Calculated properties

| compound | space group | system | theory | remark | result |
|---|---|---|---|---|---|
| amorphous SiO2 with 4.1 OH per nm², carrying the product of Ru(chd)(CO)3 → Ru(chd)(CO)2* + CO | - | reaction Ru(chd)(CO)2* + H2 → Ru(chd)(CO)(H2)* + CO (with the co-reactant's H-H bond parted), 1.45 nm² cell | optB88-vdW//r2SCAN+rVV10 | not checked against measurements; a higher saddle may lie on the way; one patch of a glass that a learned potential made; the precursor's own reaction is doubtful; the slab has a lower form | energy barrier with respect to the adsorbed state 1.39 eV; transition-state level, with the zero of energy at the separated reactants 1.36 eV; largest Ea from a path minimum 1.53 eV |
| near-interface C dangling bond (three C–Si back bonds) in Al2O3/4H-SiC(0001) after F addition | - | C-face (000-1) 4H-SiC under study at interface 2 with Al2O3, defect depth 1.0 Å in the 4H-SiC | TASK | one site in one model; a lower structure may be missing; the passivant doesn't stay bonded at the defect; the defect moves or rebonds away from this site; the same calculation in HSE06 missed its lab check | 0/-1 CTL referenced to the 4H-SiC VBM 0.30 eV; -1/-2 CTL referenced to the 4H-SiC VBM 0.52 eV |
| aqueous conversion of [Hg(NH2OH)(H2O)5]²⁺ (distorted octahedral, singlet, ligand bound by 1 amine N, protonated at O on N) to [Hg(NH2OH)(H2O)3]²⁺ (tetrahedral, singlet, ligand bound by 1 amine N, protonated at O on N) | - | balanced by liquid water; ligand, in any protonation state: hydroxylamine | PBE0-D3(BJ)/SMD//B3LYP-D4 with no outer waters | not checked against measurements | standard free energy change ΔG° at 25 °C 5.2 kJ/mol |
| diamond-cubic Ge | Fd-3m, No. 227 | substitutional antimony impurity adjacent to a lattice vacancy (Sb_Ge–v_Ge), M_tot = 1 μ_B at q = -2, M_tot = 0 μ_B at q = -3 | HSE | less sure for a partly filled level; depends on the cell's size; such energies were too low in their lab check | vertical emission energy for radiative capture of an electron by the defect in charge state -2 0.19 eV; E_opt (vertical), electron photoionization to the conduction band from charge -3 0.28 eV; Eem for hole capture at q = -3 (vertical, if radiative) 0.51 eV; vertical optical transition energy for hole ionization at q = -2 0.60 eV |
| near-interfacial V_O in an amorphous HfO2/InGa3Zn2O8 bilayer, both layers amorphous | - | 0.1 Å into the amorphous HfO2 from interface 2, total charge +1, reaction: H in the O vacancy → the vacancy + H on a nearby anion | HSE | one path at one site in one model; the products have a lower arrangement; not checked against measurements | energy of the transition state relative to the final state 0.30 eV; reaction energy 1.11 eV |
| amorphous indium gallium zinc oxide with an atomic ratio of In:Ga:Zn = 3:1:2 | - | O atom (bonded to 2 In and 1 Ga; 3.85 Å from the defect) at interstitial H (charge +1; as a hydroxyl; nearest metals Ga at 2.7 Å, In at 2.8 Å, In at 2.8 Å, In at 2.8 Å and Zn at 2.9 Å) | HSE06 on r2SCAN geometries | such values missed their lab check; a learned potential made the glass; includes a lasting rearrangement of the glass | C_Q (e²qQ/h) of ¹⁷O 4.02 MHz |
| CaPdSi | P21/c | r2SCAN structure, axes b < a < c | LAK + Boltzmann transport with a constant relaxation time | the same calculation in r2SCAN missed its lab check on Hall coefficients for a constant mean free path; a component's sign depends on the scattering that is assumed | ordinary Hall effect (OHE) coefficient averaged over orientations at 295 K (weak field, negative for electrons) 8.05 ×10⁻¹⁰ m³/C |
| dissociative electron capture by gaseous C3H6 to give CH3CHCH + H⁻ | - | parent molecule: propene | ωB97M-V//ωB97X-D3(BJ) | not checked against measurements | thermodynamic threshold (T = 0 K) 3.98 eV |
| Ir(CH3)(CO)3* fragmentation step giving Ir(CO)3* + CH3* on an IrAl(110) slab with an Al/Ir mixed termination | - | - | optB88-vdW//rev-vdW-DF2 | the same calculation in rev-vdW-DF2 missed its lab check | transition-state energy relative to the adsorbed reactant 1.04 eV |
| gaseous CH2OMe⁻ | - | singlet, rearranged, anion of: methoxymethyl radical | ωB97X-D3(BJ) | - | vibrational zero-point energy 1.765 eV; lowest harmonic frequency 277 cm^-1; highest harmonic vibrational frequency 3084 cm^-1 |
| atokite (Pd3Sn) | - | r²SCAN geometry | LAK | - | areal ballistic conductance for transport normal to the (001) plane 0.209 ×10¹⁵ S/m²; areal ballistic conductance for transport normal to the (110) plane 0.208 ×10¹⁵ S/m²; areal ballistic conductance for transport normal to the (111) plane 0.199 ×10¹⁵ S/m² |
| YNi2Ge2 | I4/mmm | r2SCAN structure | GGA-PBEsol | - | product of bulk resistivity and electron mean free path for current along a, with constant mean free path 12.4 ×10⁻¹⁶ Ω m²; ρ₀λ product along c (constant mean free path approximation) 9.15 ×10⁻¹⁶ Ω m²; constant-mean-free-path ρλ (harmonic mean over the three principal axes) 11.1 ×10⁻¹⁶ Ω m² |